Simulation summary

[r2SCAN on HSE06 geometries] HfZrO4 [Pc], vacancy–fluorine defect pair (Va_O–F_O), polar orthorhombic phase, Hf and Zr in alternate (001) planes, charge 0, spin 1/2, on the O site with 2 Hf and 1 Zr at a mean 2.11 Å and the O site with 2 Hf and 2 Zr at a mean 2.19 Å, about C1 symmetry, nucleus: Zr with 6 O at 2.07 to 2.25 Å, with the most spin (remark: hardly checked against measurements for such a metal; much of the isotropic part may be the PAW potential's error; the isotropic part is numerically unsure by about 3 MHz; the orbital term is left out, and may be large; the isotropic part lacks core polarization; in a test radical the isotropic part was over 25% off the all-electron value): isotropic ⁹¹Zr hyperfine coupling a = 21.6 MHz
[r2SCAN+rVV10] SbEt3 adsorbed on bare Cu(111), intact molecule, surface coverage 0.67 nm^-2: net Bader charge on the adsorbate = 0.29 e, work function change on adsorption = -1.00 eV
[HSE06] HfO2, polar orthorhombic phase (Pca21), stress-free, single domain, axis 1 the long one and 3 along the polarization as counted from fluorite (remark: not checked against measurements): piezoelectric constant d33 = -1.7 pm/V, piezoelectric constant d31 = -3.7 pm/V, piezoelectric constant d32 = -1.5 pm/V, piezoelectric constant d15 = -3.2 pm/V, piezoelectric constant d24 = 5.4 pm/V, piezoelectric constant d33,f of a clamped film (along c) = -3.11 pm/V
[PBEsol] theta-CuAl2, vanadium substitutional on copper (remark: not checked against measurements): lowest principal value of the elastic dipole (positive if it expands the crystal) = 2.4 eV, middle principal value of the elastic dipole (positive if it expands the crystal) = 4.0 eV, highest principal value of the elastic dipole (positive if it expands the crystal) = 4.0 eV
[HSE06] fluorine substituting for oxygen in amorphous InGaZnO4, Fermi level at E_c, μ referenced to ½E[F2] and ½E[O2] (remark: a learned potential made the glass; not checked against measurements; some sites trap no further electrons; some of its traps are shallow in r2SCAN, and may ionise in a larger cell): standard deviation over sites of the formation energy (charge -1) = 0.72 eV
[RPBE//r2SCAN+rVV10] HfF4(100), reaction Hf* + 4 F* + 2 Al(CH3)3(g) → Hf vacancy + HfF2(CH3)2(g) + 2 AlF(CH3)2(g) at a top Hf atom (originally bonded to 6 F), 1.52 nm² cell (remark: r2SCAN+rVV10 missed its lab check on which materials etch): overall reaction energy per atom removed = 1.23 eV
[r2SCAN on r2SCAN+rVV10 geometries] bare RuAl(110) surface, surface Ru atom (bonded to 6 Al and 4 Ru, and to In of the adsorbate; level with the adsorbate-free surface's top heavy atom; one of 2 alike) beside reacted InMe3 (split into CH3In (on Al and Ru) and 2 × CH3 (on Al and Ru)), θ = 1.00 nm⁻² (remark: other products may be lower): Bader charge of Ru (ground state) = -1.88 e, Bader charge of Ru (with the core hole, counting its charge) = -1.70 e, range of the initial-state Ru 3d5/2 shifts over the like atoms (highest less lowest) = 0.08 eV
[HSE06 ΔSCF on r2SCAN+rVV10 geometries] α-cristobalite SiO2(101) with 4.9 single silanols per nm², O atom (in C2H6InO3; bonded to 2 O) of the adsorbed product of the step O-InMe2* + O3 → O-InMe(CH2-OOOH)* (earlier: InMe3 binds at O-H and loses Me as CH4), coverage 0.61 per nm² (remark: its lab check passed, but had no case like this; the product may have lower forms; less sure, as electrons probably drifted into a level that the hole pulls down): core-level O 1s binding energy (from the vacuum level of the adsorbate-free surface, calibrated to one measured line) = 540.43 eV, core-level O 1s binding-energy shift (relative to the substrate's own line) = 2.48 eV
[PBEsol] isolated Ru adatom on Ta(110) whose top layer contains Ti at a fraction of 1/4 (remark: the same calculation in r2SCAN+rVV10 missed its lab check on metal adatoms; the added element's arrangement is assumed): adsorption energy from the free atom (negative if bound) = -7.830 eV
[HSE06 on r2SCAN geometries] amorphous Ga-Zn oxide (Ga:Zn = 1:2), O atom (bonded to 3 Ga; 3.18 Å from the defect) at an O vacancy holding one H (charge +1; as H on metal; the missing O was bonded to 2 Ga and 1 Zn; nearest metals Ga at 1.7 Å, Zn at 2.9 Å, Ga at 3.0 Å, Zn at 3.4 Å and Zn at 3.4 Å) (remark: such values missed their lab check; a learned potential made the glass): quadrupole coupling C_Q of ¹⁷O = 4.60 MHz
[HSE06 on r2SCAN geometries] amorphous indium-zinc oxide (1:1 In:Zn), Zn atom (bonded to 4 O; to 5 O without the defect; 3.52 Å from the defect) at an O vacancy holding two H (charge 0; as two H on metals; the missing O was bonded to 3 In and 1 Zn; nearest metals Zn at 1.9 Å, In at 2.1 Å, In at 2.2 Å, In at 2.7 Å and Zn at 3.2 Å) (remark: such values missed their lab check; a learned potential made the glass; the sign means little, as η is near 1): quadrupole coupling C_Q of ⁶⁷Zn = 19.4 MHz
[CCSD(T)//ωB97X-D3(BJ)] dissociative ionization of gas-phase Si2H3 by electron impact to give SiH2Si⁺ + H + 2e⁻, parent molecule: disilenyl radical (remark: not checked against measurements): thermochemical threshold energy at 0 K = 10.58 eV